ordered Hf0.5Ti0.5Si2 (space group F222, orthorhombic), +2.4% (001) biaxial strain, out-of-plane dimension fixed by DFT (r2SCAN) => N(E) within ~0.2 eV of E_F 0.337 states/eV per atom, average in-plane stress (tensile positive) 7.018 GPa
C6H4Br2O2S (space group Pc, monoclinic), +2% isotropic strain within the (001) plane by rVV10 => energy relative to the unstrained structure 0.720 meV per atom, average in-plane stress (tensile positive) 0.411 GPa
Pd2S3 (space group R-3, rhombohedral) by hybrid DFT (HSE06) => calculated E_gap 0.00 eV
InCu2AgPd2 (space group P-6m2, hexagonal), at p = 16 GPa by HSE12s => N(E) within ~0.2 eV of E_F 0.239 states/eV per atom
Ti3ZrBi2P2 (space group P-6m2), P3m1 order with 23% unlike pairs by hybrid DFT (HSE06) (remark: doubtful: it includes the strain energy of another functional's geometry) => formation energy -0.92 eV/atom
Ti2SiAsTe2 (space group P-4m2, tetragonal) by r2SCAN+D3(BJ) => C33 50.54 GPa, C44 22.21 GPa, ν_H 0.215
MoZr3C4 (space group I4/mmm, tetragonal) by DFT (PBEsol) => formation energy -0.68 eV/atom
Al4Fe2Mn (space group R-3m, rhombohedral), at p = 10 GPa by DFT (PBEsol) (remark: doubtful) => lattice parameter along the a axis 4.063 Å, lattice constant c 18.12 Å, calculated density 5.280 g/cm^3, average nearest-neighbour interatomic distance 2.382 Å, shortest bond length from Mn to its first coordination sphere 2.451 Å, longest Mn bond length in the first coordination shell 2.646 Å
InCuBe2Te4 (space group I-42m, tetragonal) by DFT (r2SCAN) => C13 41.09 GPa, C33 82.25 GPa, C44 37.66 GPa, ν_H 0.272, longitudinal acoustic velocity (polycrystalline average) 4.095 km/s, aggregate shear-wave velocity V_S 2.291 km/s
Nb8Au (space group I4/mmm), -2% biaxial strain in the (001) plane by HSE12s => mean atomic volume 17.4 Å3/atom
IrCoV2Si2 (space group P-4m2, tetragonal), constrained to the Nb2CoIrSi2 lattice by DFT (PBEsol) (remark: doubtful: the gap is so narrow that the bands may be inverted) => electron band mass 0.39 m_e
NbSr2N3 (space group C2/c, monoclinic), -1% isotropic strain within the (001) plane by DFT (r2SCAN) => calculated E_gap 2.66 eV